r2SCAN gives a (001)-oriented surface of BaGa$_2$Ni (Cmcm) (3.5-Å-thick slab) a density of states within about 0.2 eV of the Fermi level of 0.856 states/eV per atom.
PBEsol gives the (100) surface of In4AlSb5 (I-4m2) (4.6 Å film) an electron affinity of 3.9 eV.
PET-OMAD-S (machine-learned potential) predicts that a (100)-oriented surface of Cd$_2$SSe$_4$Zn$_3$ (C2) (13.7-Å-thick slab) has a surface energy of 0.7 J/m2.
TASK gives a (11-20) slab of KScSe$_2$ (thickness: approx. 14 Å, indexing: ordered cell) an electron affinity of 2.2 eV.
HSE06 gives a (110)-oriented surface of Hf$_5$Ru$_4$V (P4/mmm) (6.8-Å-thick slab) a density of states within about 0.2 eV of the Fermi level of 0.479 states/eV per atom, a spin polarisation near the Fermi level of -7.64 % and a largest spin moment on one atom of 2.821 μB.
PBEsol gives a (11-20)-oriented surface of IrNiSi$_4$ (R-3m) (3.9-Å-thick slab) a work function of 4.8 eV.
HSEsol gives a (110)-oriented surface of FeN$_4$ (P-1) (5.3-Å-thick slab) a largest spin moment on one atom of 3.126 μB.
PBEsol gives Mn$_3$Sn$_2$ (R-3m) (remark: not the ground state) a volume of 15 Å³/atom.
MACE-MPA-0 (machine-learned potential) gives B$_2$Fe$_4$Nb (Cmmm) (remark: doubtful: it relaxed to a cell whose proportions differ from the given one's by over 8%; without LO-TO splitting) a highest zone-center phonon of 666 cm-1.
HSE06 gives a neutral Sn-on-In antisite (site 6 of 6) in Ag2In6Sn (Cm) (27-atom cell) a density of states within about 0.4 eV of the Fermi level of 0.364 states/eV per atom.
HSE06 predicts that a (10-10)-oriented surface of Cu$_2$IrSc$_4$Zn (R-3m) (6.6-Å-thick slab) (remark: doubtful: it includes the strain energy of another functional's geometry) has a surface energy of 1.6 J/m2.
HSE06 predicts that a (11-20)-oriented surface of AgInSeTe (R3m) (6.7-Å-thick slab) has an ionization potential of 5.7 eV.
HSE03 gives a (111)-oriented surface of Cs$_2$I$_6$Th (Fm-3m) (13.7-Å-thick slab) an electron affinity of 2.5 eV.
r2SCAN gives a (11-20) film of Ni3GeSi (about 8 Å thick (on the ordered crystal's own axes), with Ti for the outermost Ge) a work function of 4.8 eV.
r2SCAN predicts that Ba2CdAsP (Ima2) has an electron effective mass of 0.50 m_e.
PBEsol gives Ba$_4$InMg (P4/mmm) a formation energy of -0.2 eV/atom.